Simulation summary

Compound & Space group & System & Theory & Remark & Result \\
\hline
Co2Pd & P-3m1 & -3% biaxial strain in the (0001) plane & LDA (VWN) & - & magnetic moment 1.19 Bohr magnetons per atom \\
hexagonal Nb4P2O & P-6m2, no. 187 & under 2 GPa & rSCAN & - & calculated E_g 0.00 eV \\
orthorhombic CuInPI & I2_12_12_1, no. 24 & -1.5% isotropic strain within the (100) plane & GGA-PBEsol & - & a 5.857 Å; length of lattice vector b 5.920 Å; c-axis lattice parameter 12.00 Å; calculated density 5.366 g cm⁻³; average nearest-neighbor distance 2.410 Å; min. I–1NN distance 2.697 Å \\
tetragonal Tl2BrI & P4/mmm, no. 123 & - & PET-OMAD-S (machine-learned potential) & without LO-TO splitting & highest optical phonon frequency at Γ 65 cm-1 \\
rock-salt hafnium carbide & Fm-3m, no. 225 & - & DFT-LDA & - & density of states N(E) averaged over approximately E_F ± 0.2 eV 0.147 states/eV per atom \\
tetragonal BaSrNbTiO6 & P4mm, no. 99 & +1.2% isotropic strain within the (001) plane & SevenNet-0 (machine-learned potential) & - & cell volume per atom 13.6 Å³ per atom \\
Mn3PdN & Pm-3m & on the lattice of Mn3NiN & GGA-PBE & - & density of states N(E) averaged over approximately E_F ± 0.2 eV 1.053 states/eV per atom; largest atomic spin magnetic moment 0.000 μ_B; spin polarisation in the vicinity of the Fermi level 24.69 % \\
osbornite (titanium nitride) & - & - & GGA-PBEsol & without LO-TO splitting & highest optical phonon frequency at Γ 535 cm-1 \\